With optB88-vdW//r2SCAN+rVV10, we obtain for the reaction HfCp(NMe2)3 → Hf(C5H5)(NMe2)2* + NMe2* (HfCp(NMe2)3 = (cyclopentadienyl)tris(dimethylamido)hafnium) at a full inhibitor layer of benzaldehyde (bound by benzaldehyde → C7H5O* + ½ H2; 2.5 per nm²), less one molecule per cell, on clean Ru(0001) (1.57 nm² supercell) (remark: not checked against measurements) an apparent activation energy relative to the separated reactants of 0.82 eV, a ΔE‡ (from the adsorbed state) of 2.09 eV, a transition-state energy difference between the inhibited and uninhibited surfaces (inhibited − uninhibited, each at its best site) of 2.52 eV and a final-state energy with products adsorbed, relative to reactants at infinite separation of 0.32 eV.
Calculations on an ordered monolayer of the amine C8H19N (R-NH2 → RNH2*, R = octyl) on clean Co(0001) (4.76 molecules per square nanometre, with 1 in the computational cell) with rev-vdW-DF2 (remark: not checked against measurements) yield an average reaction energy per adsorbate (uncoated surface and gas as reference, negative = favourable) of -1.37 eV, a ΔE<sub>rxn</sub> per unit area (vs uncoated surface + gas, negative if exothermic) of -6.5 eV/nm² and a work function Φ of the uncoated substrate of 5.23 eV.
Calculations on Cl at the Σ7(321)[-111] symmetric tilt GB in bcc Mo (interstitial segregant, 5.38 atoms/nm² of boundary) with r2SCAN + Landauer transport (remark: this method missed its lab check on pure metals' clean boundaries; the solute changed the boundary's structure; may not be converged) yield a solute contribution to the specific grain boundary resistance of 0.34 fΩ m², a specific resistance of 1.11 fΩ m², a mean probability of electron backscattering at the interface of 56.9 % and a conductance per area from the Landauer formula of 0.5138 ×10¹⁵ S/m².
With optB88-vdW//rev-vdW-DF2, we obtain for the CH<sub>3</sub>/MoSi<sub>2</sub>(110) adlayer (tetragonal, Mo/Si-terminated substrate) (surface cell area 1.25 nm²) (remark: not checked against measurements; the surface itself rearranges; at best metastable in rev-vdW-DF2; a forced packing, past saturation) an integral adsorption energy per adsorbate at 12.8 nm⁻² (negative if bound) of -1.14 eV.
Calculations on an In atom (bonded to 6 O; 2.82 Å from the defect) at interstitial H (charge -1; as a hydroxyl; nearest metals Zn at 2.4 Å, Zn at 2.5 Å, Ga at 2.5 Å, Ga at 2.5 Å and In at 2.8 Å) in a-InGaZnO<sub>4</sub> with DFT-r2SCAN (remark: such values missed their lab check, which had only other elements; a learned potential made the glass; metals trap two of the electrons, and in HSE06 such forms are almost never as stable as charge +1) yield a C_Q(¹¹⁵In) of 130 MHz and a quadrupole asymmetry parameter η of 0.45.
Calculations on a-InGaZnO (In:Ga:Zn = 2:1:1) with one O atom replaced by N (oxygen position formerly bound to zinc (1.94 Å) and indium (2.12, 2.14, 2.19 Å), electron chemical potential at the CBM, atomic references ½N<sub>2</sub> and ½O<sub>2</sub>) with HISS (remark: a learned potential made the glass; not checked against measurements, and a related check on crystals missed; one site in one model) yield a ΔE<sub>f</sub> (charge +1) of 6.28 eV and a ΔE<sub>f</sub> (charge -1) of 3.70 eV.
With DFT-r2SCAN, we obtain for the fcc Cu Σ7(111) twist GB with a solute Co atom (area per solute atom of 1.16 nm²) (remark: only its sign was checked against measurements) a Rice-Wang strengthening energy per solute atom (positive = strengthening, negative = embrittling), solute in its most stable site on either fracture surface of 0.01 eV and a solute-induced change in work of separation, with the solute at its most stable site on either fracture surface of 0.00 J m-2.
With DFT-r2SCAN, we obtain for hydrogen at an interstitial site near the interface of nitrided SiO<sub>2</sub> with the polar basal faces of 4H-SiC (2.1 Å into the 4H-SiC from interface 2, the C face, (000-1), of 4H-SiC against nitrided SiO2, bonded to 1 C at charge +1, bonded to 1 C at charge -1) (remark: one site in one model; shallow levels aren't counted) a q(E<sub>F</sub> = E<sub>VBM</sub>), 4H-SiC of 1 e and a q(E<sub>F</sub> = E<sub>C</sub>), 4H-SiC of -1 e.
Calculations on the reaction Mo(CO)6 → Mo(CO)5* + CO on amorphous Si3N4 with 4.3 F and 4.3 NH per nm² (1.16 nm² cell) with optB88-vdW//r2SCAN+rVV10 (remark: not checked against measurements; its edge-sharing tetrahedra may be unusually reactive; one patch of a glass that a learned potential made; the slab has a lower form) yield a final-state energy with products adsorbed, relative to reactants at infinite separation of -0.03 eV, an E(separated products) − E(separated reactants) of 0.27 eV and an energy cost of desorbing the volatile by-product of 0.31 eV.
Calculations on CCCCC(ads) → CCC(ads) + C2(ads) on mixed-terminated (Al/Co) CoAl(110) with r2SCAN+rVV10//rev-vdW-DF2 (remark: the same calculation in rev-vdW-DF2 missed its lab check; the energy of spin polarization is rev-vdW-DF2's; the slab's lower magnetic state isn't used) yield an E<sub>a</sub> from the adsorbed reactant of 1.37 eV.
With ωB97M-V//ωB97X-D3(BJ), we obtain for the gas-phase dissociation SnMe3⁺ → SnMe2⁺ + CH3 (remark: not checked against measurements) a dissociation energy at 0 K of 3.02 eV.
Calculations on substitutional W on the Pt site in freestanding 1T-PtSe<sub>2</sub> monolayer with rev-vdW-DF2 (remark: not checked against measurements) yield a formation energy when neutral (from bcc W and fcc Pt) of 1.43 eV.